DFT results

## RuNiAl6 (P-6m2, #187), (11-20) surface plane, 10.4 Å slab
DFT-r2SCAN results
remark: doubtful: it includes the strain energy of another functional's geometry
E_surf: 1.3 J/m2